Calculated properties

Hf3O3N2 [Cm], Mn on Hf's site, site 2a at 0.05 0 0.68; r2SCAN with HSE06 band edges; emission width at 300 K (hole capture at charge -2): 0.61 eV
rhombohedral Cl6 Cs2 Li1 Sc1 [R-3m], Zr$_{Sc}$ center, 3b position, fractional coordinates 0, 0, 0.5; r2SCAN+rVV10 with HSE06 band edges (remark: further charges may be stable); emission width at 300 K (hole capture at charge 0): 0.49 eV
tetragonal silicon disulfide [I-42d], Co$_{Si}$ center; r2SCAN with HSE06 band edges; emission width at 300 K (hole capture at charge -2): 0.33 eV
monoclinic Mg3 Se1 Te2 [Cc], N$_{Se}$ center; r2SCAN+rVV10 with HSE06 band edges (remark: further charges may be stable); emission width at 300 K (electron capture at charge 0): 0.39 eV